At the DFT-r2SCAN level, Ga8P7As in F-43m shows a formation energy from the elements of -0.51 eV per atom.